crystal & case & method & remark & internuclear distance r between the attacked phosphorus and the leaving oxygen [Å] & distance between the attacked P and the O of the molecule [Å] & r(O_mol···H_transferred) [Å] & O···H distance (leaving atom to transferred atom) [Å] \\
\hline
amorphous phosphosilicate with a 1:8 phosphorus-to-silicon atom ratio (represented by Si$_{32}$P$_{4}$O$_{74}$) & reaction P-O + CH3OH → P-OCH3 + H-O of one molecule with one P-O bond, before reaction, molecule next to a 1.58 Å scissile bond chosen as representative, where the attacked phosphorus has 4 O ligands and the leaving oxygen binds 2 P at 132° to the bond & r2SCAN+rVV10 & the glass is a bond-switching model & 1.58 & 3.62 & 0.98 & 3.43 \\